Computed values

According to DFT (PBEsol), a neutral vacant cesium site (Va_Cs) in hexagonal ordered Cs0.5Rb0.5LaO2 (P-6m2, hexagonal) (32-atom cell, from the pure elements) has a formation enthalpy of 2.81 eV.

At the DFT-LDA level, a neutral Rh vacancy (site 1 of 2) in BaRh2Si9 (P-1) (48-atom cell, from the pure elements) (remark: doubtful: it includes the strain energy of another functional's geometry) shows a formation enthalpy of 4.31 eV.

According to WC, a neutral Cd interstitial in MgCd5Te6 (P-4m2) (24-atom cell, from the pure elements) (remark: doubtful: it includes the strain energy of another functional's geometry) has a formation enthalpy of 1.32 eV.

According to HSE06 hybrid DFT, a neutral N vacancy (next to 4 Y and 2 Zr) in Y5Zr3N8 (R-3m) (32-atom cell, from the pure elements) (remark: doubtful: it includes the strain energy of another functional's geometry) has a formation enthalpy of 4.07 eV.